| Crystal | Case | Theory | Remark | Result |
|---|---|---|---|---|
| surface reaction CCHCHCC* → CHCHC* + C2* on η2 CuAl(001) (Al/Cu termination, b < c < a setting) | - | r²SCAN+rVV10//rev-vdW-DF2 | not checked against measurements | reaction energy relative to isolated adsorbed species, without coadsorbate interactions 1.22 eV |
| H abstraction from adsorbed Hacac, leaving acac* and H*, on the (110) surface of Co/Si-terminated CoSi2 | Hacac: acetylacetone (enol), acac: acetylacetonate | RPBE//rev-vdW-DF2 | not checked against measurements | reaction energy relative to isolated adsorbed species, without coadsorbate interactions -0.58 eV |
| cyclo[CH(CH3)CH2CH2CH2CH2]* → cyclo[C(CH3)CH2CH2CH2CH2]* + H* on Hf/N-terminated HfN(100) | - | rev-vdW-DF2 | not checked against measurements | reaction energy relative to isolated adsorbed species, without coadsorbate interactions -0.16 eV |
| the reaction Ru(dmbd)(CO)3* → Ru(CO)3* + dmbd* on Ru(10-15) | dmbd: 2,3-dimethylbutadiene | RPBE//rev-vdW-DF2 | this method puts whole depositions too far uphill | reaction energy relative to isolated adsorbed species, without coadsorbate interactions -1.39 eV |
| reaction NiCl2* + H* → NiCl* + HCl* on Ni-terminated δ-Ni2Si(100) (axes b < a < c) precovered with 11.5 H per nm² | 1.05 nm² of surface per periodic cell | rev-vdW-DF2 | this method puts whole depositions too far uphill; an adsorbed state may be short-lived | reaction energy relative to isolated adsorbed species, without coadsorbate interactions -0.26 eV |
| otherwise H-terminated Si(111) | reaction F* + H* → HF(g) (recombinative desorption) at two neighbouring top atoms (Si-F and Ge-H), cell cross-section 1.15 nm² parallel to the surface | HSE06-D3(BJ)//r²SCAN+rVV10 | not checked against measurements; a state with two lone dangling bonds may have a lower, spin-polarized form | reaction energy ΔE_r to the isolated products 2.91 eV |
| reaction of adsorbed Ir(hfac) with adsorbed H giving adsorbed Ir and adsorbed Hhfac on Ir(100) | Hhfac: hexafluoroacetylacetone (enol), hfac: hexafluoroacetylacetonate | rev-vdW-DF2 | this method puts whole depositions too far uphill | reaction energy relative to isolated adsorbed species, without coadsorbate interactions -0.02 eV |
| reaction AlH(CH3)* → AlH* + CH3* on Al-terminated D0₂₃-ZrAl3(110) | - | r²SCAN+rVV10//rev-vdW-DF2 | this method puts whole depositions too far uphill | reaction energy relative to isolated adsorbed species, without coadsorbate interactions 0.42 eV |